RuNiLaGe2 (I-4m2, No. 119)
functional: r2SCAN
volume: 18.1 Å³ per atom

MnLa2CdO6 (R3, No. 146), R3 order with 71% unlike pairs
functional: r2SCAN+rVV10
maximum site-projected spin moment: 2.660 μ_B

Sc2SrBaF10 (C2, No. 5)
functional: HSE06
calculated minimum vertical band gap: 9.021 eV

ZrTaCoSi2 (I-4m2)
functional: SevenNet-0 (machine-learned potential)
volume: 15.6 Å³ per atom

NbP2 (C2/m), -2% biaxial strain in the (010) plane
functional: PET-MAD-S 1.6 (machine-learned potential)
volume: 15.6 Å³ per atom

MnMg2Se3 (Imm2, No. 44)
functional: PET-OMat-S (machine-learned potential)
bulk modulus K: 45 GPa

Ga4SbAs3 (Cmc21, No. 36)
functional: HSE06
volume: 24.3 Å³ per atom

Rb2TiWN4 (I-4)
functional: PBEsol
static dielectric constant ε_0: 16.7

Zr8V (I4/mmm), +3% biaxial strain in the (001) plane, other dimensions held
functional: PET-OMat-S (machine-learned potential)
E_strain: 20.75 meV/atom
average in-plane stress (σ_xx + σ_yy)/2 (tensile > 0): 4.868 GPa

VMnIrRh (Pmmm)
functional: PET-OMat-S (machine-learned potential)
lowest ω_opt(Γ) (< 0 if imaginary): 117.6 1/cm

CuAl6 (I4/mmm), -2.25% biaxial strain in the (001) plane
functional: EAM (force field)
E_strain: 6.185 meV/atom
average in-plane stress (σ_xx + σ_yy)/2 (tensile > 0): -3.117 GPa

ScYO3 (Pnma, No. 62), -3% uniaxial strain along [001]
functional: evGW0@r2SCAN
remark: doubtful: the step to a band edge, which was taken from another method's bands, may not hold here
calculated energy gap: 7.17 eV
expt.: ScYO3 (phase not stated): band gap = 5.8 eV (film, co-sputtered on Ge)

MoCrBaO6 (Cm, No. 8), on the lattice of CaCrMoO6
functional: PBEsol+DMFT
largest paramagnetic-state d-shell local moment at long times: 1.825 μ_B
largest instantaneous d-shell moment m_inst: 2.257 μ_B

ScRhIn5 (P4/mmm)
functional: r2SCAN
enthalpy of formation: -0.46 eV atom⁻¹

BiPd12Y2As (I4/mmm, No. 139)
functional: PBEsol
volume: 16.3 Å³ per atom

Ni2SrSi2 (I4/mmm, No. 139)
functional: PBEsol
volume: 16.2 Å³ per atom

Co8Fe (I4/mmm, No. 139)
functional: SOGGA
enthalpy of formation: 0.02 eV atom⁻¹

Cd4Ag4Bi3Sb (I4mm), on the lattice of Mg4Ag4Bi3Sb
functional: PET-OMAD-S (machine-learned potential)
C11: 86.54 GPa
C12: 51.33 GPa
C13: 62.36 GPa
C33: 110.5 GPa
C44: -9.40 GPa

RhAgNiAl5 (P3m1)
functional: SCAN
remark: doubtful: it includes the strain energy of another functional's geometry
enthalpy of formation: -0.55 eV atom⁻¹

In4N3P (Cm, No. 8)
functional: MACE-MPA-0 (machine-learned potential)
volume: 18.2 Å³ per atom

TaLaBa2O6 (R-3, No. 148), -1.5% biaxial strain in the (11-20) plane
functional: PBEsol
remark: doubtful: two programs disagree under PBEsol
average electron effective mass: 0.74 m0

Al3Zn3Zr2 (Pmmm, No. 47), +1.5% biaxial strain in the (100) plane
functional: revTPSS
mean density of states in a window of roughly ±0.2 eV centred on E_F: 0.305 states/eV per atom

Sc6InGaAl4N12 (Cm)
functional: HSE06
calculated energy gap: 3.61 eV

C6H8N2O2 (P21/c), +1.2% biaxial strain in the (001) plane
functional: optB88-vdW
remark: doubtful: the cell may not be fully relaxed
average electron effective mass: 2.75 m0